| Compound | System | Theory | d_min(Fe–Al), q = +1 [angstrom] | d_min(Fe–Al), q = -1 [angstrom] |
|---|---|---|---|---|
| AlSb (aluminum antimonide) | Fe_i | r2SCAN+rVV10 | 2.67 | 2.55 |